First-principles data

1. clean Mo(110), surface Mo atom (bonded to 10 Mo, and to C of the adsorbate; level with the adsorbate-free surface's top heavy atom) beside intact adsorbed HCOOH, θ = 0.89 nm⁻²: r2SCAN ΔSCF on r2SCAN+rVV10 geometries core-level Mo 3d5/2 binding energy (from the Fermi level, calibrated to one measured line) 227.60 eV, core-level Mo 3d5/2 binding-energy shift (relative to the substrate's own line) -0.29 eV, initial-state part of the Mo 3d5/2 shift (relative to the substrate's own line) -0.18 eV, final-state (screening) part of the Mo 3d5/2 shift (relative to the substrate's own line) -0.11 eV